{"formula": "the gas-phase reaction Co(Me-amd)2 → CoH(Me-amd) + CH3NC(CH3)NCH2", "case": "Me-amd: N,N'-dimethylacetamidinate", "xc": "ωB97M(2)//ωB97M-V", "remark": "the same calculation in ωB97M-V missed its lab check on main-group barriers; the saddle lies below the separated products; a ground state's spin is unsure; a bond opens before this saddle, over an unknown barrier", "activation enthalpy at 298 K (one step) [kJ/mol]": 163.8}
{"formula": "O dangling bond (backed by one Si) with added H near the interface of SiO2 on Si(001) (model 4)", "case": "3.1 Å into the a-SiO₂ from interface 2", "xc": "HISS", "remark": "one site in one model; a lower structure may be missing; the same calculation in HSE06 missed its lab check", "passivation reaction energy (negative if exothermic) exchanging atoms with H2 molecules (Fermi level at mid-gap of Si) [eV]": -1.75}